When Li2PtI6 [R-3] is calculated with optB86b-vdW, the V/N is 31.4 Å³ per atom.